Task: estimate the DFT (LDA) result for trigonal Si2CGe (P3m1).
Answer: electronic density of states near the Fermi level (within about 0.2 eV) 0.186 states/eV per atom

Task: estimate the DFT-PBE result for hexagonal LiAgO (P6_3/mmc) (remark: doubtful).
Answer: electronic density of states near the Fermi level (within about 0.2 eV) 0.138 states/eV per atom